{"formula": "cassiterite (tin(IV) oxide)", "case": "Ga_Sn-Al_Sn pair, charge -1, spin 1/2, about Cs symmetry, nucleus: Sn with 6 O at 2.05 to 2.09 Å, 4.79 Å from the atom with the most spin, mean of 2 alike", "xc": "HSE06 hybrid DFT", "remark": "the isotropic part lacks core polarization", "smallest-magnitude ¹¹⁹Sn A-tensor principal component [MHz]": 7.67, "principal ¹¹⁹Sn hyperfine coupling constant of intermediate magnitude [MHz]": 9.94, "principal ¹¹⁹Sn hyperfine coupling constant of largest magnitude [MHz]": 9.99}